First-principles data

Compound; System; Method; Remark; Basal-plane high-frequency permittivity ε∞,11, 3 ∥ c; High-frequency relative permittivity ε∞ along c
w-Al0.67Sc0.33N with 8.33% P on the anion sublattice; fully relaxed, single Al32Sc16P4N44 SQS; LDA; the same calculation in r2SCAN+rVV10 missed its lab check; 5.95; 6.53
wurtzite AlN with Mg on 12.5% of the cation sites and Zr on 12.5% of the cation sites, with the dopants filling adjacent basal planes in turn; stress-free, Al36Mg6Zr6N48 cell; HSE; the same calculation in r2SCAN+rVV10 missed its lab check; 4.66; 4.68
In-doped wurtzite AlN with In on 8.33% of cation sites; (0001) film, +1% epitaxial strain, one Al44In4N48 SQS supercell; r²SCAN; the same calculation in r2SCAN+rVV10 missed its lab check; 4.40; 4.57
(Zn, V)-codoped w-AlN with Zn on 8.33% and V on 4.17% of cation sites; fully relaxed, single Al42Zn4V2N48 SQS; r²SCAN; the same calculation in r2SCAN+rVV10 missed its lab check; 4.65; 4.86